Within LDA, Pb2SnS3 [Pmmn] (+1% biaxial strain in the (001) plane) is found to have a cell volume per atom of 25 A^3/atom.

Ni4ErMg [F-43m] was studied in mBEEF, where its total magnetic moment per atom equals 0.6 Bohr magnetons per atom.

Within HSE06+D3(BJ), C12H32N2O9 [C2] is found to have an E_f of -0.5 eV per atom.

Within TASK, InAuS2 [P4_2/m] is found to have an electron band mass of 1.21 mₑ.

Ag2AlBiO4 [P2/m] was studied in optB86b-vdW, where its E_f equals -1.4 eV per atom.

Within HSE06, VGaF3 [Pm-3m] is found to have an E_f of -2.5 eV per atom.

Within PBEsol, NbTaB4 [Pmmm] (remark: doubtful) is found to have an average DOS within approximately ±0.4 eV of the Fermi level of 0.313 states/eV per atom.

Sn3Hg5 [P4/mmm] was studied in PBEsol, where its cell volume per atom equals 24 A^3/atom.

Within PET-OMAD-S (machine-learned potential), Hf2YN3 [I4/mmm] is found to have a lowest optical phonon frequency at Γ (imaginary shown as negative) of 129.4 1/cm.

Within rev-vdW-DF2, PCl5 [P4/nmm] is found to have a cell volume per atom of 27 A^3/atom.

PbSe [Pm-3m] was studied in SCAN+rVV10, where its computed electronic band gap equals 0.0 eV. In the lab, PbSe (phase not stated) shows a band gap of 0.26 eV (300 K, thermal band gap).

Sn3Ag3Y3SrBa2 [Imm2] (+2% (100) biaxial strain, out-of-plane dimension fixed) was studied in SevenNet-l3i5 (machine-learned potential), where its ΔE vs. the undeformed cell equals 4.793 meV/atom and its average in-plane stress (tensile positive) equals 1.190 GPa.

Within LDA, TiCsI3 [P6_3/mmc] is found to have an average DOS within approximately ±0.2 eV of the Fermi level of 0.780 states/eV per atom, a spin polarization around the Fermi energy of 82.26 % and a largest local spin magnetic moment μ_spin of 1.252 μB.

Within BEEF-vdW, C4H5NO4S [P-1] is found to have a computed electronic band gap of 3.5 eV.

Within LDA (VWN), Re7Fe [Fm-3m] is found to have an average DOS within approximately ±0.2 eV of the Fermi level of 0.876 states/eV per atom, a spin polarization around the Fermi energy of -8.71 % and a largest local spin magnetic moment μ_spin of 0.377 μB.

Within HLE17, GaHgF5 [Immm] is found to have a hole effective mass mh* harmonically averaged over directions of 1.833 mₑ.